Ni₄Zn (I4/m) / HSE / net moment 0.52 μB per atom